Simulation summary

SrLaNiO4 [Cmcm, orthorhombic], Y substituting for La, on 1 of 4 sublattice sites | PBEsol (remark: doubtful) | substitution energy E_sub 0.11 eV
Cd3Se2Te [P31m, trigonal], Sb substituting for Cd (next to 4 Se), on 1 of 18 sublattice sites | HSE06 (remark: doubtful: it includes the strain energy of another functional's geometry) | substitution energy E_sub 2.62 eV
TaPd2 [Immm, orthorhombic], Bi substituting for Ta, on 1 of 9 sublattice sites | BEEF-vdW | substitution energy E_sub 1.62 eV
In4Ga3As7 [Cm, monoclinic], Pb substituting for In (site 3 of 4), on 1 of 12 sublattice sites | HSE06 (remark: doubtful) | substitution energy E_sub 1.64 eV